First-principles data

TaWGe2Si2 (P4/mmm, tetragonal)
functional: HSE06
calculated E_gap: 0.00 eV

Zr3Ti3GaBiSb (P-6, hexagonal)
functional: rSCAN
density of states within about 0.4 eV of the Fermi energy: 0.495 states/eV per atom
mixing enthalpy with respect to P-62m Zr3Ti3GaSb2 and P-62m Zr3Ti3GaBi2: 1.275 meV/atom

V2GaC (R3m, rhombohedral), (11-20) face, 5.8 Å film
functional: r2SCAN
remark: doubtful: it includes the strain energy of another functional's geometry
specific surface energy: 2.69 J m⁻²

CaPd4Ga2Al (R-3m, rhombohedral), neutral V_Pd defect (14-fold site), 32-atom cell, from the pure elements
functional: PBEsol
formation energy E_f: 1.77 eV

HfV2O7 (Pa-3), Sc substituting for Hf, 1 in 4
functional: r2SCAN
total spin magnetic moment of the cell: 1 Bohr magnetons
largest single-site spin moment (m_max): 0.078 Bohr magnetons

Cu3VS2Te2 (Cmm2, orthorhombic), neutral vanadium on the Te site, 32-atom cell
functional: AM05
total spin magnetic moment of the cell: 5.001 Bohr magnetons
largest single-site spin moment (m_max): 2.933 Bohr magnetons

PtNi5 (P4/mmm, tetragonal)
functional: HSE06
remark: doubtful: it includes the strain energy of another functional's geometry
formation energy from the elements: -0.10 eV per atom

Ge4Sb2Te5Se (Pm, monoclinic)
functional: HISS+SOC
calculated E_gap: 0.00 eV

MgZn2O3 (Pm, monoclinic)
functional: r2SCAN
lattice parameter a: 5.558 Å
unit cell dimension b: 3.232 Å
lattice parameter c: 7.883 Å

CoPd2 (Immm, orthorhombic), (001) face, 16.2 Å film
functional: BLYP
density of states within about 0.2 eV of the Fermi energy: 1.083 states/eV per atom
spin polarization near E_F: -75.90 %
largest single-site spin moment (m_max): 2.013 Bohr magnetons

Y3ScAg2 (P4/mmm, tetragonal), (101) face, 10.2 Å film
functional: HSE06
calculated E_gap: 0.00 eV

CoAl5 (P-3m1, trigonal), (10-10) face, 7.3 Å film
functional: HSE06
remark: doubtful
spin polarization near E_F: 3.63 %

RbAgC2 (P4/mmm, tetragonal), As_C defect, 1 in 16
functional: r2SCAN
total spin magnetic moment of the cell: 1 Bohr magnetons
largest single-site spin moment (m_max): 0.390 Bohr magnetons

Nb3Mo3AgAl (R3), neutral Nb-on-Ag antisite, 32-atom cell, from the pure elements
functional: PET-MAD-S 1.6 (machine-learned potential)
formation energy E_f: -0.90 eV

SrCaZn2O4 (Pmn21, orthorhombic)
functional: HSE06
remark: doubtful: it includes the strain energy of another functional's geometry
mixing enthalpy with respect to Pnma SrZnO2 and Pnma CaZnO2: 13.00 meV/atom

BaCaSi (Pnma), (100) surface, 16.9 Å film
functional: HSE06
calculated E_gap: 0.21 eV

Nb6WPt (I4/mmm), (100) surface, 4.6 Å film
functional: HSE06
E_vac − E_F: 4.33 eV

BaPd2Sn2 (P4/nmm, tetragonal), (100) face, 9.5 Å film
functional: HISS+SOC
density of states within about 0.2 eV of the Fermi energy: 0.455 states/eV per atom

MgCoGe (P4/nmm), (100) surface, 13.4 Å film
functional: PBEsol
specific surface energy: 1.52 J m⁻²

Ru3Rh (P-6m2, hexagonal), Ag_Ru defect (site 3 of 5), 2.78% Ag
functional: SCAN+rVV10
density of states within about 0.4 eV of the Fermi energy: 0.897 states/eV per atom

Mg4Ag5Sn (P4/mmm, tetragonal), (110) face, 7.2 Å film
functional: r2SCAN
density of states within about 0.2 eV of the Fermi energy: 0.387 states/eV per atom

Hf2N2Se (P63/mmc, hexagonal), (11-20) face, 5.4 Å film
functional: HSE06
specific surface energy: 1.33 J m⁻²

K2PbSSe (P-1), As substituting for Se, 1 in 6
functional: PBEsol
remark: doubtful: it relaxed to a cell whose proportions differ from the given one's by over 8%
calculated largest E_g near the Fermi energy: 0.906 eV
calculated gap between the highest occupied and lowest unoccupied levels: 0.000 eV

Co6Ga5Ge (Cmmm), (010) surface, 6.0 Å film
functional: PBEsol+DMFT
calculated E_gap: 0.00 eV